Calculations on a neutral P vacancy in Mg2PCl [P3m1] (36-atom cell) with PBE+D3 (remark: doubtful: a missing or small moment may come from starting with too little spin, or none) yield a calculated widest gap near the Fermi level of 1.595 eV and a calculated gap between filled and empty levels of 0.000 eV.

Calculations on the (11-20) surface of MgZnS2 [R3m] (3.9 Å film) with GGA-PBE (remark: doubtful: it includes the strain energy of another functional's geometry) yield a surface energy of 0.40 J/m2.